formula; space group; case; theory; remark; substitution energy [eV]
A15 V3Au; Pm-3n; Cr substituting for V, 1 in 24; DFT (PBEsol); -; 0.44
trigonal Cu2Al3; P-3m1; point defect Ge_Al (6-fold site), 1 in 18; TM; doubtful: it includes the strain energy of another functional's geometry; 0.76